{"formula": "orthorhombic ZrPt2", "sg": "Immm", "case": "lattice fixed to that of NbPt2", "xc": "r²SCAN+SOC", "density of electronic states g(E) within roughly 0.2 eV on either side of the Fermi level [states/eV per atom]": 0.473, "mean magnitude of the group velocity on the Fermi surface [10⁵ m/s]": 6.094}
{"formula": "rhombohedral BaPdZn2", "sg": "R-3m", "case": "+1.2% equibiaxial strain in (0001)", "xc": "HSE12s+SOC", "density of electronic states g(E) within roughly 0.2 eV on either side of the Fermi level [states/eV per atom]": 0.544, "mean magnitude of the group velocity on the Fermi surface [10⁵ m/s]": 5.658, "strain energy per atom [meV atom⁻¹]": 2.460, "average in-plane normal stress (+ tensile, − compressive) [GPa]": 1.431}
{"formula": "PtAl6Ge2", "sg": "P-62m", "xc": "r²SCAN", "density of electronic states g(E) within roughly 0.2 eV on either side of the Fermi level [states/eV per atom]": 0.261}
{"formula": "V2Nb2CN3", "sg": "P4mm", "xc": "HSEsol", "density of electronic states g(E) within roughly 0.2 eV on either side of the Fermi level [states/eV per atom]": 0.526}
{"formula": "orthorhombic RhPt3", "sg": "Pmmm", "xc": "HSEsol", "density of electronic states g(E) within roughly 0.2 eV on either side of the Fermi level [states/eV per atom]": 1.310, "mean magnitude of the group velocity on the Fermi surface [10⁵ m/s]": 3.852}
{"formula": "cubic CdLaYAl", "sg": "F-43m", "xc": "rev-vdW-DF2", "density of electronic states g(E) within roughly 0.2 eV on either side of the Fermi level [states/eV per atom]": 0.829, "mean magnitude of the group velocity on the Fermi surface [10⁵ m/s]": 2.843}
{"formula": "tetragonal Y2FeZnC", "sg": "P4/mmm", "case": "+3.6% [110] uniaxial strain", "xc": "AM05", "density of electronic states g(E) within roughly 0.2 eV on either side of the Fermi level [states/eV per atom]": 0.422, "strain energy per atom [meV atom⁻¹]": 7.077, "uniaxial stress (tension positive) [GPa]": 3.707}
{"formula": "tetragonal Cu4As", "sg": "I4/m", "case": "-1.2% [110] uniaxial strain", "xc": "r²SCAN+D3(BJ)", "density of electronic states g(E) within roughly 0.2 eV on either side of the Fermi level [states/eV per atom]": 0.279, "strain energy per atom [meV atom⁻¹]": 0.552, "uniaxial stress (tension positive) [GPa]": -1.171}
{"formula": "tetragonal TiPd5Zn", "sg": "P4/mmm", "xc": "SG4", "density of electronic states g(E) within roughly 0.2 eV on either side of the Fermi level [states/eV per atom]": 0.749}
{"formula": "orthorhombic HgSnSe", "sg": "Cmme", "case": "pressure: 3 GPa", "xc": "r²SCAN", "density of electronic states g(E) within roughly 0.2 eV on either side of the Fermi level [states/eV per atom]": 0.126}
{"formula": "ScTiNi4Al2", "sg": "P4/mmm", "xc": "r²SCAN+SOC", "density of electronic states g(E) within roughly 0.2 eV on either side of the Fermi level [states/eV per atom]": 0.623}
{"formula": "cubic MgAl", "sg": "Pm-3m", "xc": "HSEsol", "density of electronic states g(E) within roughly 0.2 eV on either side of the Fermi level [states/eV per atom]": 0.316, "mean magnitude of the group velocity on the Fermi surface [10⁵ m/s]": 14.71}